Computed values

With rev-vdW-DF2, we obtain for the W_Se defect in freestanding single-layer 2H-WSe$_2$ at −2% biaxial strain (remark: the same atoms are lower as another defect; such values missed their lab check) an E(1+/0) - E$_{VBM}$ of 0.54 eV, an E$_{CBM}$ - E(1+/0) of 1.01 eV, a CTL (+1/0) w.r.t. vacuum of -4.70 eV, an E(0/1-) - E$_{VBM}$ of 1.40 eV, an E$_{CBM}$ - E(0/1-) of 0.14 eV and a CTL (0/-1) w.r.t. vacuum of -3.83 eV.

Calculations on the (Sn$_{Ga}$–V$_{O}$) defect complex in InGaZnO$_4$ (IGZO) (space group No. 10) (ordered-cation cell, O site, neighbours 2 Ga + 2 Zn, d$_{avg}$ = 1.99 Å, M = 0 μB (q = +3), M = 1 μB (q = +2), metastable at q = +3) with hybrid DFT (HSE06) (remark: one charge is never the lowest (negative U); the pair isn't bound at some charges) yield an E(3+/2+) - E$_{VBM}$ of 0.93 eV and an E$_{CBM}$ - E(3+/2+) of 2.09 eV.

Calculations on V$_{B}$ in c-boron nitride (ground-state structure at each charge state q) with DD-r2SCAN (remark: not checked against measurements) yield an E(1-/2-) - E$_{VBM}$ of 3.26 eV, a pressure coefficient of ε(-1/-2) − E$_V$ of 5 meV/GPa and a pressure dependence of the (-1/-2) level depth below E$_C$, d(E$_C$ − E$_T$)/dP of -2 meV/GPa.

With DFT (r2SCAN), we obtain for the (H$_{i}$–H$_{i}$) defect complex in monoclinic hafnium oxide (space group No. 14) (spin-polarized, total moment 1 μB at charge state +1 and 0 μB at charge state 0, not the lowest-energy structure but a metastable one at charge state +1) (remark: one charge is never the lowest (negative U); this method missed its lab check) an E(1+/0) - E$_{VBM}$ of 0.71 eV and an E$_{CBM}$ - E(1+/0) of 3.87 eV.

With DD-RSH-CAM, we obtain for Se$_{O}$ in alpha-quartz silica (space group No. 154) (remark: the host's gap may be too wide) an E(1+/0) - E$_{VBM}$ of 4.03 eV and an E$_{CBM}$ - E(1+/0) of 6.89 eV.

With dielectric-dependent range-separated hybrid r2SCAN, we obtain for MoS$_2$ (2H, freestanding monolayer, 2% biaxial tension) with Nb in place of one Mo atom (remark: a charge is only barely stable; such values missed their lab check) an E(1+/0) - E$_{VBM}$ of 0.03 eV, an E$_{CBM}$ - E(1+/0) of 2.21 eV and a CTL (+1/0) w.r.t. vacuum of -6.48 eV.

Calculations on Ta$_{Al}$ in YAG (YAG) (space group No. 230) (lattice site of multiplicity 16 and Wyckoff letter a, bonded to 6 O, bond lengths averaging 1.92 Å) with G0W0@r2SCAN + r2SCAN relaxation energies (remark: spin-orbit coupling matters here, and is left out; less sure for a partly filled d or f shell; the host's gap may be too narrow; not converged with the cell's size; not checked against measurements) yield an E(2+/1+) - E$_{VBM}$ of 5.18 eV.

With r2SCAN with HSE06 band edges, we obtain for Al$_{Nb}$ in B-niobium pentoxide (remark: a charge may not be stable; the host's gap is unsure; the carriers probably lie mostly on the host's atoms) an E(0/1-) - E$_{VBM}$ of 1.09 eV, an E$_{CBM}$ - E(0/1-) of 2.97 eV, an E(1-/2-) - E$_{VBM}$ of 1.17 eV and an E$_{CBM}$ - E(1-/2-) of 2.89 eV.

Calculations on Si$_{O}$ in trigonal yttrium oxyfluoride with r2SCAN with HSE06 band edges (remark: an unsure finite-size correction; the host's gap may be too narrow) yield an E(6+/2+) - E$_{VBM}$ of 3.82 eV and an E$_{CBM}$ - E(6+/2+) of 2.82 eV.

With DD-r2SCAN, we obtain for the (Ga$_{Al}$–V$_{N}$) defect complex in wurtzite aluminum nitride (ground-state structure at each charge state q) (remark: its two charges lie on unlike sites or axes; not checked against measurements) an E(0/1-) - E$_{VBM}$ of 5.16 eV, a pressure coefficient of ε(0/-1) − E$_V$ of 9 meV/GPa and a pressure dependence of the (0/-1) level depth below E$_C$, d(E$_C$ − E$_T$)/dP of 35 meV/GPa.

Calculations on Y on Si's site in diamond cubic Si (space group Fd-3m) (net spin 1 μB at charge 0 and 0 μB at charge -1) with DFT (r2SCAN) (remark: this method missed its lab check) yield an E(0/1-) - E$_{VBM}$ of 0.34 eV and an E$_{CBM}$ - E(0/1-) of 0.43 eV.

With hybrid DFT (HSE06), we obtain for V$_{Ga}$ in beta-gallium oxide (Ga site type: 4 × O at mean 1.84 Å, spin polarization 2 μB at q = -1 and 1 μB at q = -2, metastable minimum used for q = -2) (remark: one charge is never the lowest (negative U)) an E(1-/2-) - E$_{VBM}$ of 2.20 eV and an E$_{CBM}$ - E(1-/2-) of 2.00 eV.

Calculations on a vacancy of Ge next to interstitial O in diamond-cubic Ge (space group Fd-3m) (in its lowest form at each charge) with hybrid DFT (HSE06) yield an E(0/1-) - E$_{VBM}$ of 0.32 eV, a pressure coefficient of ε(0/-1) − E$_V$ of 20 meV/GPa and a pressure dependence of the (0/-1) level depth below E$_C$, d(E$_C$ − E$_T$)/dP of 31 meV/GPa.

With G0W0@r2SCAN + r2SCAN relaxation energies, we obtain for Cr$_{Ti}$ in tetragonal perovskite lead titanate (remark: less sure for a partly filled d or f shell; a charge may not be stable; the host's gap is unsure; not converged with the cell's size; not checked against measurements) an E(2+/1+) - E$_{VBM}$ of 0.41 eV.

With r2SCAN with HSE06 band edges + a hydrogenic model with r2SCAN's band mass, we obtain for Sn$_{B}$ in cubic boron phosphide (remark: this method missed its lab check) an E(1+/0) - E$_{VBM}$ of 1.91 eV and an E$_{CBM}$ - E(1+/0) of 0.06 eV.

Calculations on Re on Zr's site in monoclinic ZrO2 (space group P21/c) (net spin 2 μB at charge +1 and 3 μB at charge 0) with DD-r2SCAN yield an E(1+/0) - E$_{VBM}$ of 3.22 eV and an E$_{CBM}$ - E(1+/0) of 2.79 eV.